Task: estimate the a learned potential, quasi-harmonic to first order, on a structure that the potential relaxed and DFT didn't result for Al2TeO6 in P42/mnm.
Answer: mean linear thermal expansion at 300 K by a learned potential 4.3 10⁻⁶/K, mean linear thermal expansion from 300 to 1000 K by a learned potential 6.1 10⁻⁶/K, mean Grüneisen parameter at 300 K by a learned potential 1.05, thermal pressure coefficient at 300 K by a learned potential 2.94 MPa/K, thermal expansion along a at 300 K by a learned potential 4.6 10⁻⁶/K and thermal expansion along b at 300 K by a learned potential 4.6 10⁻⁶/K

Q: What does a learned potential, quasi-harmonic to first order, on a structure that the potential relaxed and DFT didn't give for lithium iron arsenate in C2221, no. 20?
A: The mean linear thermal expansion at 300 K by a learned potential is 4.5 10⁻⁶/K, the mean linear thermal expansion from 300 to 1000 K by a learned potential is 6.8 10⁻⁶/K, the mean Grüneisen parameter at 300 K by a learned potential is 0.25, the thermal pressure coefficient at 300 K by a learned potential is 0.56 MPa/K, the thermal expansion along a at 300 K by a learned potential is 8.3 10⁻⁶/K and the thermal expansion along b at 300 K by a learned potential is 2.7 10⁻⁶/K.

Task: estimate the a learned potential, quasi-harmonic to first order, on a structure that the potential relaxed and DFT didn't result for ordered Ta0.5Nb0.5Os4 in C2, no. 5.
Answer: mean linear thermal expansion at 300 K by a learned potential 5.0 10⁻⁶/K, mean linear thermal expansion from 300 to 1000 K by a learned potential 5.2 10⁻⁶/K, mean Grüneisen parameter at 300 K by a learned potential 1.97 and thermal pressure coefficient at 300 K by a learned potential 5.29 MPa/K